{"formula": "PtIr2N10H30Cl10", "sg": "C2/m", "xc": "HSE06 with spin-orbit coupling", "signed inversion gap at the HSE06 level (positive if normal, negative if inverted) [eV]": 1.73, "HSE06+SOC band gap [eV]": 1.73, "HSE06 topological band gap [eV]": 0.00}
{"formula": "SnBi4S7", "sg": "P-3m1", "xc": "HSE06 with spin-orbit coupling", "signed inversion gap at the HSE06 level (positive if normal, negative if inverted) [eV]": 0.52, "HSE06+SOC band gap [eV]": 0.46, "HSE06 topological band gap [eV]": 0.00}
{"formula": "Sb4Te3", "sg": "R-3m", "xc": "HSE06 with spin-orbit coupling", "signed inversion gap at the HSE06 level (positive if normal, negative if inverted) [eV]": -1.12, "HSE06 topological band gap [eV]": 0.00}
{"formula": "chalcopyrite copper indium selenide", "xc": "HSE06 with spin-orbit coupling", "signed inversion gap at the HSE06 level (positive if normal, negative if inverted) [eV]": 0.71, "HSE06+SOC band gap [eV]": 0.70, "HSE06 topological band gap [eV]": 0.00}
{"formula": "selenium(II) iodide", "sg": "P42/mnm", "xc": "HSE06 with spin-orbit coupling", "signed inversion gap at the HSE06 level (positive if normal, negative if inverted) [eV]": 1.97, "HSE06+SOC band gap [eV]": 1.36, "HSE06 topological band gap [eV]": 0.00}
{"formula": "KCs2Sb", "sg": "P63/mmc", "xc": "HSE06 with spin-orbit coupling", "signed inversion gap at the HSE06 level (positive if normal, negative if inverted) [eV]": 0.81, "HSE06+SOC band gap [eV]": 0.78, "HSE06 topological band gap [eV]": 0.00}
{"formula": "rhombohedral dibismuth tritelluride", "xc": "HSE06 with spin-orbit coupling", "signed inversion gap at the HSE06 level (positive if normal, negative if inverted) [eV]": -0.26, "HSE06+SOC band gap [eV]": 0.08, "HSE06 topological band gap [eV]": 0.00}
{"formula": "Sc2CO", "sg": "R-3m", "xc": "HSE06 with spin-orbit coupling", "signed inversion gap at the HSE06 level (positive if normal, negative if inverted) [eV]": 1.00, "HSE06+SOC band gap [eV]": 0.38, "HSE06 topological band gap [eV]": 0.00}